Simulation summary

When Co replacing Sn in rutile tin(IV) oxide (space group P4_2/mnm) (charge 0, spin 1/2, about D2h symmetry, nucleus: O with 1 Co at 1.93 Å and 2 Sn at 2.08 to 2.09 Å, 1.93 Å from the atom with the most spin, mean of 4 alike) is calculated with r²SCAN on HSE06 geometries, the oxygen-17 quadrupole coupling constant (QCC) is 7.66 MHz and the net unpaired spin inside the atomic Voronoi polyhedron is 0.001 electrons. When an O atom (bonded to 2 In and 2 Ga; 3.28 Å from the defect) at interstitial H (charge -1; as a hydroxyl; nearest metals Ga at 2.5 Å, Ga at 2.6 Å, Ga at 2.6 Å, In at 2.8 Å and In at 2.8 Å) in In-Ga-Zn oxide (amorphous, 3:2:1 metal atomic ratio) is calculated with LAK on r²SCAN geometries (remark: such values missed their lab check; a learned potential made the glass; it may ionize in a larger cell; metals trap two of the electrons, and in HSE06 such forms are almost never as stable as charge +1; includes a lasting rearrangement of the glass), the ¹⁷O NMR quadrupolar coupling parameter C_Q is 2.66 MHz. When solid Ti(C15H21N3Si)(NMe2)2 (C15H21N3Si has SMILES Cc1c(C)c(C)[c-]([Si](C)(C)[N-]c2ncccn2)c1C) (P21/c phase, molecular solid, 8 formula units in each primitive cell) is calculated with r²SCAN+rVV10//rev-vdW-DF2 (remark: the same calculation in rev-vdW-DF2 missed its lab check on differences between like compounds), the magnitude of the static lattice energy (vibrations neglected) is 143.2 kJ mol⁻¹ and the sublimation enthalpy at 298 K from the static energy with a −2RT correction is 138.2 kJ mol⁻¹. When an In atom (bonded to 6 O at 2.07 to 2.42 Å) in amorphous In-Ga-Zn oxide (In:Ga:Zn = 2:1:3) (defect-free, quenched sample 7) is calculated with r²SCAN with semicore states (remark: such values missed their lab check, which had only other elements; a learned potential made the glass; the sign means little, as η is near 1), the C_Q (e²qQ/h) of ¹¹⁵In is 235 MHz.